Computed values

Formula; Space group; Method; Volume [Å³/atom]
IrAgS2; R3m, no. 160; DFT (r2SCAN); 18
GaAgSO5; C2/c, no. 15; DFT (PBEsol); 12